Computed values

HSE06 ΔSCF gives a C atom (bonded to 4 Si at 1.85 to 2.14 Å; 3.0 Å from the defect's centre; 3.9 Å into the 4H-SiC from the interface at the Si face (0001) of 4H-SiC) at a C vacancy (charge -2; 6.4 Å into the 4H-SiC from the interface at the Si face (0001) of 4H-SiC) in a stack of SiO2/4H-SiC stack with (0001) and (000-1) interfaces (remark: atoms' shifts narrowly missed their lab check; one small model of the interface) a C 1s binding energy minus its average over interior sites of the 4H-SiC without the defect of -1.37 eV.
HSE06 ΔSCF on r2SCAN+rVV10 geometries predicts that a C atom (bonded to 3 H and C; one of 2 alike) of intact adsorbed acetylacetone (enol) on pristine Cu2O (111) facet (coverage 0.81 per nm²) (remark: not checked against measurements; another termination may be more stable; the surface is metastable, as it has a lower form; includes a rearrangement of the slab) has a ΔBE(C 1s) relative to the C bonded to 3 H and C in gaseous acacH, average of 2 such atoms of -0.43 eV.